Simulation summary

tetragonal (P42/nmc) Hf0.5Zr0.5O2 with Tm on 18.8% of the cation sites and compensating vacancies on 4.69% of the O sites, stress-free, one quasi-random Hf13Zr13Tm6O61 cell
functional: r2SCAN+rVV10
remark: nearer to cubic than to tetragonal
Z*(Tm), mean: 3.92 e
Z*(Hf), mean: 5.22 e
Z*(Zr), mean: 5.36 e
Z*(O), mean: -2.64 e

bare Ir(111) surface, ordered monolayer of the thiol C18H38S (R-SH → RS* + ½ H2, R = octadecyl), 3.93 molecules per nm², 1 per cell
functional: rev-vdW-DF2
count of tail torsion angles in the gauche state: 0 per cell
⟨N_bonds⟩ (molecule–surface): 3 per molecule
mean d(S_mol–Ir_surf): 2.56 Å

polar orthorhombic Hf0.5Zr0.5O2 (space group 29) with cation-site Al at 6.25% and compensating O vacancies on 1.56% of the O sublattice, (001) film at 0% biaxial strain, one quasi-random Hf15Zr15Al2O63 cell, uniform polarization reversal through the tetragonal structure
functional: r2SCAN meta-GGA
remark: the same calculation in r2SCAN+rVV10 missed its lab check; the tetragonal structure is distorted; real films switch at far lower fields
intrinsic coercive field from max. dE/dP along the path, forward switching: 8.0 MV/cm
intrinsic switching field from the maximum slope of the energy path, backward: 4.8 MV/cm

gaseous Ir(C2H4)(CO), name: carbonyl(ethylene)iridium
functional: ωB97M-V//ωB97X-D3(BJ)
ΔE_relax (cation, neutral geometry → cation geometry): -0.46 eV
anion relaxation energy (E_relaxed − E_neutral geometry): -0.55 eV